near-interface V_Ga at the Al2O3/In0.5Ga0.5As(001) interface, As-terminated, 8.3 Å into the In0.5Ga0.5As from interface 1, the upper As-terminated (001) face of In0.5Ga0.5As against Al2O3, at a site bonded to 4 As; r²SCAN (remark: one site in one model; not converged with the cell's size; a broken-symmetry spin state; the same calculation in HSE06 missed its lab check); U_eff = E(q+1) + E(q−1) − 2E(q) at q = -2: 0.36 eV
SiHMe3 adsorbed on amorphous HfO2 with 6.7 F per nm², coverage 0.84 per nm², intact; ωB97M-V//r2SCAN+rVV10 (remark: not checked against measurements; one small patch, and a learned potential made the glass; the surface is metastable, as it has a lower form); adsorption energy E_ads (negative = exothermic): -0.91 eV
AlH(CH3)2* → AlH(CH3)* + CH3* on Al-terminated Al3Ta(110) with 8.6 CH3 nm⁻² preadsorbed, 1.4 nm² cell; harmonic transition-state theory on r2SCAN+rVV10//rev-vdW-DF2 (remark: the same calculation in rev-vdW-DF2 missed its lab check on clean surfaces' barriers; the layer has a lower arrangement that the search missed; the surface itself rearranges; the layer rearranges into a higher form than its reference, and a lower one may exist; any barrier to entering the layer is left out; only an estimate, as no saddle converged; may be too fast, as any rise to the separated fragments isn't counted; a reactant or product has no intact minimum); log10 of the unblocked reaction probability per gas-surface encounter at 300 °C (no blocking by the layer): -6.8
germanium (Ge), P_Ge–V_Ge center, at the measured lattice, charge -3, C3v symmetry; RPBE; ⟨d(P–Ge)⟩ (defect P, 3 neighbors, 64-site cell, 1 k-point): 2.395 Å